First-principles data

| compound | symmetry | system | functional | theoretical smallest direct gap [eV] |
|---|---|---|---|---|
| orthorhombic GeTe4Zr | Cmc21, no. 36 | -3.6% strain along [001], no Poisson relaxation | PBE+D3(BJ) | 0.274 |
| vacancy-ordered double perovskite rubidium hexabromostannate | Fm-3m, no. 225 | 2 GPa | HSE06@PBE | 1.911 |